DFT results

Formula; Symmetry; Functional; Formation energy per atom [eV atom⁻¹]
Au3Sn2Si; C2/c; DFT (r2SCAN); -0.01
Sc8Ge3Te4Se; R-3m; DFT (r2SCAN); -1.31
V; Pmma; DFT (r2SCAN); 0.07
Zr5TaRu4; P4/mmm; DFT (r2SCAN); -0.54
NaTlCl2; R-3m; r2SCAN+rVV10; -1.65
Zr2Mn3Ge; P63/mmc; DFT (r2SCAN); -0.38
Sr2Ir3ZnSi4; P-4m2; DFT (r2SCAN); -0.69
AgCrHfS4; Imma; DFT (r2SCAN); -1.20